Computed values

r2SCAN run on Al5As3Se3 in Pmm2 finished: hole mass (harmonic mean over directions) = 0.982 m_e
SG4 run on Cd4HgS4Se in R3m finished: hole mass (harmonic mean over directions) = 0.189 m_e
r2SCAN+D3(BJ)-ATM run on Cs2BaMg2S4 in C2/m (remark: doubtful) finished: hole mass (harmonic mean over directions) = 1.312 m_e
TASK run on CsNCO in R3m (remark: doubtful) finished: hole mass (harmonic mean over directions) = 3.791 m_e
PBEsol run on BaSrHf3Se8 in Cm (remark: doubtful) finished: hole mass (harmonic mean over directions) = 0.725 m_e
optPBE-vdW run on GaNbO4 in I-4 (remark: doubtful) finished: hole mass (harmonic mean over directions) = 5.035 m_e
SOGGA run on SrYInSnO6 in R3 (remark: doubtful) finished: hole mass (harmonic mean over directions) = 2.490 m_e
r2SCAN run on Zn5Se4Te in R3m finished: hole mass (harmonic mean over directions) = 0.313 m_e
r2SCAN run on Au2CuVTe4 in P-42m finished: hole mass (harmonic mean over directions) = 0.314 m_e, highest zone-centre vibration of the computed cell = 265.7 cm⁻¹
r2SCAN+D3(BJ) run on Sr4OSe3 in Pmmm finished: hole mass (harmonic mean over directions) = 0.623 m_e
rVV10 run on InGaSSe in Cm finished: hole mass (harmonic mean over directions) = 0.149 m_e
r2SCAN run on Be2CdZn2S5 in R3m finished: hole mass (harmonic mean over directions) = 0.707 m_e